DFT results

Calculations on an adsorbed Ru monomer on Pt(111) stretched biaxially by 1.5% with PBEsol yield a distance to the nearest Pt atom (at its lowest site) of 2.39 Å, a height above the clean surface's outermost atom (at its lowest site) of 1.55 Å, a Bader charge (at its lowest site) of 0.41 e, a magnitude of its Hirshfeld spin moment (at its lowest site) of 1.79 μB and an energy in the hcp hollow less that in the fcc hollow of 0.188 eV.